Simulation summary

compound; case; functional; near-Fermi-level density of states (DOS, window half-width ≈ 0.4 eV) [states/eV per atom]; net μ_spin per cell [μB]; highest spin magnetic moment among all atomic sites [μB]
L21 MnCo2Ge; substitutional Cu on the Mn site, 1 in 8; DFT (r2SCAN); 0.388; 40; 3.342